DFT results

[GGA-PBEsol] PbThK2SeS3 (Pm, No. 6): static relative permittivity = 17.1